Within GGA-PBEsol, a (111) film of Ni6Zn2N (about 12 Å thick (on the ordered crystal's own axes)) is found to have a workfunction of 5.33 eV.

A (101) surface slab of In2 Pt1 (about 11 Å thick, with Cd for the outermost In) was studied in rev-vdW-DF2, where its workfunction equals 4.49 eV.